tetragonal Ga3Pt4SnSr2 (space group P-4m2, No. 115), Pb(Sn), 1 out of 4 / r2SCAN+SOC / average DOS within approximately ±0.4 eV of the Fermi level: 0.469 states/eV per atom
tetragonal AgAuZr2 (space group P4mm, No. 99), Zr(Ag) (q = 0), 32 atoms per supercell / DFT (r2SCAN) / average DOS within approximately ±0.4 eV of the Fermi level: 0.641 states/eV per atom
tetragonal NbSbTa2 (space group P42/mmc, No. 131), Ti(Nb), 1 out of 8 / OFR2 / average DOS within approximately ±0.4 eV of the Fermi level: 0.673 states/eV per atom
rhombohedral Cr3Cu2S8Ta (space group R-3m, No. 166) / BEEF-vdW (remark: not the ground state) / average DOS within approximately ±0.4 eV of the Fermi level: 0.231 states/eV per atom / electron spin polarization in an energy window around E_F: 44.39 % / maximum atom-resolved spin moment: 2.872 μB